Computed values

DFT (r2SCAN) run on AlMnSi in P4/nmm, (001) facet, thickness t = 22.8 Å (remark: doubtful) finished: workfunction = 4.79 eV
r²SCAN+D4 run on In2SbTe in P4/mmm, (110) facet, thickness t = 12.2 Å finished: workfunction = 4.44 eV
optB88-vdW run on LaCaS2 in P4/mmm, (110) facet, thickness t = 14.3 Å finished: workfunction = 2.35 eV
WC run on TaCuZn2, (110) film, about 8 Å thick, with Au for the outermost Cu finished: workfunction = 4.12 eV
v2-sregTM run on Pt5Mo, slab cut parallel to the (010) plane, thickness ≈ 12 Å, Ir substituted for the outermost Pt finished: workfunction = 5.25 eV
optB86b-vdW run on RhSbS3, rhodium-site nickel in a sheet, sublattice concentration 1/8 finished: workfunction = 5.34 eV
hybrid DFT (HSE06) run on NiRhP in P-62m, (10-10) facet, thickness t = 5.1 Å finished: workfunction = 4.93 eV
mBEEF run on RuGeSi in P4/nmm, (001) facet, thickness t = 21.5 Å finished: workfunction = 5.02 eV
DFT (r2SCAN) run on Zn4Ba3Ge2 in C2/m, (010) facet, thickness t = 8.8 Å finished: workfunction = 2.60 eV
PBEsol+SOC run on RuUB4 in Cmmm, (010) facet, thickness t = 14.0 Å finished: workfunction = 3.29 eV
HSEsol run on Ni2Ti4P3 in Amm2, (010) facet, thickness t = 21.4 Å (remark: doubtful: the smearing may have much effect on the result) finished: workfunction = 3.64 eV
DFT-PBEsol run on ZnAuRh2Ba4 in P-6m2, (11-20) facet, thickness t = 11.3 Å finished: workfunction = 2.67 eV
r²SCAN+D3(BJ) run on GaCu3Ca2 in P63/mmc, (10-10) facet, thickness t = 4.6 Å finished: workfunction = 2.65 eV
PBEsol+SOC run on Co2Mn in Cmcm, (010) facet, thickness t = 6.3 Å finished: workfunction = 5.16 eV
LDA+SOC run on Np in Pnma, (001) surface, 3.5 Å film finished: workfunction = 3.51 eV
TASK run on PdY5Te4 in I4/m, (110) facet, thickness t = 13.4 Å finished: workfunction = 2.73 eV